A (1 2 1) slab of CsReO4 (cesium perrhenate) [Pbcn] was studied in r2SCAN+rVV10, where its E_surf equals 0.22 J m⁻². Within HSE06, as a correction to r2SCAN+rVV10, a (1 0 0) slab of ThPbO4 [P21/c] (remark: about 1.0 eV more on a face of like energy) is found to have an IP (HSE06) of 6.59 eV and a depth of the HSE06 conduction band edge below the vacuum level at the most stable surface of 4.09 eV. Within optB86b-vdW, MgNa2SbBr [P4/nmm] is found to have a crystal density of 3.27 g cm⁻³ and an E_compound − E_competing phases of 25 meV per atom. Cu3TaSeS3 [R3m] was studied in r²SCAN, where its net spin moment equals 0.00 μB per atom. Within r²SCAN, In2NiPr [Cmcm] is found to have a ΔH_f of -0.52 eV/atom. Zr2ScC2N [P-3m1] was studied in r²SCAN, where its crystal density equals 5.79 g cm⁻³, its cohesive energy E_c equals 7.15 eV/atom and its DOS(E_F) equals 0.088 per eV per atom. Hf2MnN4 [Pnnm] was studied in r²SCAN, where its volume equals 11.5 Å3/atom. Al2Cd2Te5 [C2] was studied in r2SCAN+rVV10, where its crystal density equals 5.16 g cm⁻³, its E_compound − E_competing phases equals 13 meV per atom and its cohesive energy E_c equals 3.05 eV/atom.